Calculated properties

Within AM05, TiTaSi$_{4}$ in F222, no. 22 (+4.5% [100] uniaxial strain, lateral dimensions fixed) is found to have a N(E) within ~0.2 eV of E$_{F}$ of 0.264 states/eV per atom.
A two-dimensional (2D) nanosheet of FeNbSe$_{4}$ was studied in PBE, where its N(E) within ~0.2 eV of E$_{F}$ equals 0.254 states/eV per atom.
Ruddlesden-Popper Sr$_{2}$MoO$_{4}$ was studied in PBEsol, where its N(E) within ~0.2 eV of E$_{F}$ equals 0.353 states/eV per atom.
NbMo$_{2}$S$_{3}$Se$_{3}$ in P3m1, no. 156 (+2.25% biaxial strain in (0001), no Poisson relaxation) was studied in GFN1-xTB (tight binding) (remark: doubtful: it relaxed to a cell whose proportions differ from the given one's by over 8%), where its N(E) within ~0.2 eV of E$_{F}$ equals 0.581 states/eV per atom, its strain energy E$_{s}$ equals 9.091 meV per atom and its mean in-plane stress σ$_{∥}$ (positive = tensile) equals 3.395 GPa.